Calculated properties

compound; symmetry; theory; remark; result; experiment
Ba2LaPtO6; Fm-3m; r2SCAN; -; "T_Curie 161 K; spin-wave stiffness coefficient 499 meV Å²; A_exch 1.3 pJ/m"; -
orthorhombic Ca2RhO4; Pbam, orthorhombic; r2SCAN; -; "T_Curie 38 K; magnon bandwidth 295 meV; spin-wave stiffness coefficient 32 meV Å²; A_exch 0.15 pJ/m"; -
cubic Sc4Sb3; I-43d, cubic; r2SCAN; -; T_Curie 454 K; -
orthorhombic Zr2Cr3Ru; Cmcm, orthorhombic; r2SCAN; -; "T_Curie 786 K; spin-wave stiffness coefficient 722 meV Å²; A_exch 6.8 pJ/m"; -
Cr4GaAl; P4/mmm; r2SCAN; may be wrong, to judge by measurements; "T_Curie 2110 K; MFA critical temperature T_c 3130 K; paramagnetic Curie–Weiss temperature -2690 K; magnon bandwidth 681 meV"; -
cubic Cu3Ru4O12; Im-3, cubic; r2SCAN; -; "T_Curie 216 K; MFA critical temperature T_c 350 K; paramagnetic Curie–Weiss temperature -157 K; magnon bandwidth 488 meV"; -
hexagonal Hf6FeTe2; P-62m, hexagonal; r2SCAN; -; "T_Curie 132 K; magnon bandwidth 292 meV; spin-wave stiffness coefficient 775 meV Å²; A_exch 1.1 pJ/m"; -
Rb2IrBr2Cl4; I4/mmm; r2SCAN; -; "T_Curie 102 K; MFA critical temperature T_c 141 K; paramagnetic Curie–Weiss temperature 141 K; spin-wave stiffness coefficient 424 meV Å²; A_exch 0.69 pJ/m"; -
tetragonal Li2EuGeO4; I-42m, tetragonal; r2SCAN+U; -; "T_Curie 1.7 K; MFA critical temperature T_c 2.2 K; paramagnetic Curie–Weiss temperature 2.2 K; magnon bandwidth 0.37 meV; spin-wave stiffness coefficient 0.62 meV Å²; A_exch 0.02 pJ/m"; -
cubic Ra2EuWO6; Fm-3m, cubic; r2SCAN+U; -; "T_Curie 6.3 K; MFA critical temperature T_c 7.5 K; paramagnetic Curie–Weiss temperature 7.5 K; magnon bandwidth 0.67 meV; spin-wave stiffness coefficient 4.2 meV Å²; A_exch 0.07 pJ/m"; -
cubic V6FeGa; Pm-3, cubic; r2SCAN; -; "T_Curie 95 K; spin-wave stiffness coefficient 1050 meV Å²; A_exch 2.8 pJ/m"; -
hexagonal Sc2Al; P6_3/mmc, hexagonal; r2SCAN; -; T_Curie 105 K; -
tetragonal RuTaO4; I4_1md, tetragonal; r2SCAN; -; "T_Curie 61 K; MFA critical temperature T_c 107 K; paramagnetic Curie–Weiss temperature 107 K; magnon bandwidth 111 meV; spin-wave stiffness coefficient 89 meV Å²; A_exch 0.53 pJ/m"; -
orthorhombic Y4CoPt3; Pmm2, orthorhombic; r2SCAN; -; T_Curie 314 K; -
EuMoO4; I41/a; r2SCAN+U; -; "T_Curie 5.4 K; MFA critical temperature T_c 6.7 K; paramagnetic Curie–Weiss temperature 6.7 K; magnon bandwidth 0.75 meV; spin-wave stiffness coefficient 2.3 meV Å²; A_exch 0.08 pJ/m"; -
cubic Zr2MnFe; Fm-3m, cubic; r2SCAN; -; "T_Curie 909 K; MFA critical temperature T_c 1170 K; paramagnetic Curie–Weiss temperature 1170 K; magnon bandwidth 377 meV; spin-wave stiffness coefficient 932 meV Å²; A_exch 20 pJ/m"; -
Ra2EuTeO6; Fm-3m; r2SCAN+U; -; "T_Curie 6.3 K; MFA critical temperature T_c 8.0 K; paramagnetic Curie–Weiss temperature 8.0 K; magnon bandwidth 0.83 meV; spin-wave stiffness coefficient 3.5 meV Å²; A_exch 0.06 pJ/m"; -
monoclinic Hg2V3Cl8; C2/m, monoclinic; r2SCAN; -; "T_Curie 56 K; MFA critical temperature T_c 188 K; paramagnetic Curie–Weiss temperature 181 K; magnon bandwidth 84 meV; spin-wave stiffness coefficient 53 meV Å²; A_exch 0.42 pJ/m"; -
cubic Mg6VO8; Fm-3m, cubic; r2SCAN+U; -; "T_Curie 1.4 K; MFA critical temperature T_c 2.0 K; paramagnetic Curie–Weiss temperature 2.0 K; magnon bandwidth 2.7 meV; spin-wave stiffness coefficient 4.1 meV Å²; A_exch 0.01 pJ/m"; -
CrSnSeF2; P4/mmm; r2SCAN; -; "T_Curie 289 K; MFA critical temperature T_c 379 K; paramagnetic Curie–Weiss temperature 379 K; magnon bandwidth 81 meV; spin-wave stiffness coefficient 212 meV Å²; A_exch 3.8 pJ/m"; -
tetragonal Cs2AgF4; I4/mmm, tetragonal; r2SCAN; -; T_Curie 66 K; Cs2AgF4 (layered perovskite): Curie temperature 13.95 K (magnetic susceptibility)
trigonal Sr3AlTi2O9; P-3m1, trigonal; r2SCAN; -; T_Curie 40 K; -
orthorhombic EuIr2B2; Fddd, orthorhombic; r2SCAN+U; -; "T_Curie 22 K; MFA critical temperature T_c 31 K; paramagnetic Curie–Weiss temperature 31 K; magnon bandwidth 3.6 meV"; -
rhombohedral LiNi2AtO6; R3, rhombohedral; r2SCAN; -; "T_Curie 165 K; MFA critical temperature T_c 228 K; paramagnetic Curie–Weiss temperature -246 K; magnon bandwidth 69 meV"; -
orthorhombic La3Mg4Ge4; Immm, orthorhombic; r2SCAN; -; "T_Curie 27 K; MFA critical temperature T_c 29 K; paramagnetic Curie–Weiss temperature 29 K; magnon bandwidth 65 meV"; -
cubic Cs3Eu4Cl12; Im-3, cubic; r2SCAN+U; -; "T_Curie 3.1 K; MFA critical temperature T_c 4.0 K; paramagnetic Curie–Weiss temperature 4.0 K; spin-wave stiffness coefficient 2.1 meV Å²; A_exch 0.03 pJ/m"; -
monoclinic Ca3CuRhO6; C2/c, monoclinic; r2SCAN; -; "T_Curie 48 K; MFA critical temperature T_c 85 K; paramagnetic Curie–Weiss temperature -39 K; magnon bandwidth 71 meV"; -
Ba3InZr2O9; P-3m1; r2SCAN; -; "T_Curie 67 K; spin-wave stiffness coefficient 690 meV Å²; A_exch 1.2 pJ/m"; -
monoclinic Ag3PtCl2F6; C2/m, monoclinic; r2SCAN; -; "T_Curie 7.0 K; MFA critical temperature T_c 24 K; paramagnetic Curie–Weiss temperature 8.5 K"; -
rhombohedral EuC2O2N2; R3c, rhombohedral; r2SCAN+U; -; "T_Curie 3.7 K; MFA critical temperature T_c 5.1 K; paramagnetic Curie–Weiss temperature 5.1 K; magnon bandwidth 0.56 meV; spin-wave stiffness coefficient 1.3 meV Å²; A_exch 0.04 pJ/m"; -
cubic Ca2Rh2O7; Fd-3m, cubic; r2SCAN; -; T_Curie 215 K; -
tetragonal RhPt3Cu2; P4/mmm, tetragonal; r2SCAN; -; T_Curie 299 K; -